{"compound": "CaTiTeO6", "space_group": "P312", "system": "calcium vacancy defect (Vac_Ca)", "method": "r²SCAN with HSE06 band edges", "remark": "further charges may be stable", "unpaired electron number in the q = +2 state": 2, "unpaired electron number in the q = -2 state": 0.00}
{"compound": "Sr2Zr7O16", "space_group": "R-3", "system": "strontium vacancy defect (Vac_Sr)", "method": "r²SCAN with HSE06 band edges", "remark": "further charges may be stable", "unpaired electron number in the q = +1 state": 1, "unpaired electron number in the q = -2 state": 0.00}
{"compound": "fergusonite LaNbO4", "system": "oxygen vacancy defect (Vac_O), crystallographic site 8f, atomic coordinates (0.15, 0.29, 0.66)", "method": "r²SCAN with HSE06 band edges", "remark": "further charges may be stable", "unpaired electron number in the q = +2 state": 0.00, "unpaired electron number in the q = +1 state": 1, "unpaired electron number in the q = 0 state": 0.00}
{"compound": "AlWO4", "space_group": "C2/m", "system": "chlorine atom occupying an oxygen lattice site (Cl_O), lattice site 4i, frac. coords [0.1, 0, 0.8]", "method": "r²SCAN with HSE06 band edges", "remark": "further charges may be stable", "unpaired electron number in the q = +1 state": 0.00, "unpaired electron number in the q = 0 state": 1}